formula, symmetry, system, functional, calculated band gap [eV]
(001) RuGeSi surface, P4/nmm, 10.7 Å slab, DFT (LDA), 0.0